Computed values

formula, system, functional, result
second transition state in the aqueous cleavage of the Zr-O bond of Zr(OH)3-OSi(OH)3 (a cluster model of a silicate of Zr) by HF with H3O⁺, "3 further explicit waters, etchant at 1 mol/L, its parts already together, a path on which the metal first binds the new group; at this point: 3 H transfers", ωB97M-V/SMD//B3LYP-D4, Zr-O Wiberg bond order (bond to the leaving group) 0.40; intrinsic atomic orbital charge on the central Zr 1.78 e; intrinsic atomic orbital charge on the leaving O -0.93 e
first transition state in the aqueous cleavage of the Zr-O bond of Zr(OH)3-OZr(OH)3 (a cluster model of ZrO2) by two HF, "3 further explicit waters, etchant at 1 mol/L, its parts already together, a path on which the metal first binds the new group; at this point: Zr-F forms", ωB97M-V/SMD//B3LYP-D4, Zr-O Wiberg bond order (bond to the leaving group) 0.78; intrinsic atomic orbital charge on the central Zr 1.77 e; intrinsic atomic orbital charge on the leaving O -0.81 e; Zr-F Wiberg bond order (forming bond) 0.04